DFT results

1. (PCl4)(Cl2)(Br3) (P1, #1): r2SCAN+D4 calculated smallest valence-to-conduction band separation at the same k-point 2.43 eV
2. cesium gadolinium sulfide Cs5GdS4 (I-4, #82): GGA-PBE calculated smallest valence-to-conduction band separation at the same k-point 2.33 eV
3. CsHfO2F (P4/mmm, #123): HSE calculated smallest valence-to-conduction band separation at the same k-point 4.81 eV, D_calc 7.76 g/cc, formation energy with respect to competing phases 272 meV atom⁻¹
4. Na3SeS2 (P-62m, #189): HSE calculated smallest valence-to-conduction band separation at the same k-point 2.14 eV
5. MgSO4 (I-4, #82): r²SCAN calculated smallest valence-to-conduction band separation at the same k-point 6.38 eV
6. mercury fluoride HgF2 (Fm-3m, #225): GGA-PBE calculated smallest valence-to-conduction band separation at the same k-point 0.93 eV
7. thallium cobalt fluoride TlCoF4 (P4/mbm, #127): r2SCAN+U calculated smallest valence-to-conduction band separation at the same k-point 2.48 eV
8. mercury platinum selenide HgPtSe2 (C2/m, #12): HSE calculated smallest valence-to-conduction band separation at the same k-point 1.80 eV